r²SCAN predicts that the (010) surface of LaCoZn2 [Cmcm] (ending in La over 2 Zn) has a m_loc of the uppermost Co sites of 1.69 μ_B. r2SCAN+rVV10 gives the (010) V2Te9 surface [C2/c] (top layer 3 Te, then 2 Te) a m_loc of the uppermost V sites of 1.51 μ_B. r2SCAN+U gives the (011) wolframite nickel tungstate surface (top layer O, then Ni) a m_loc of the uppermost Ni sites of 1.63 μ_B. r2SCAN+U gives a (011) slab of FeSO4 (ferrous sulfate) [Pnma] (top layer a half layer of FeO2, then O) a m_loc of the uppermost Fe sites of 3.36 μ_B.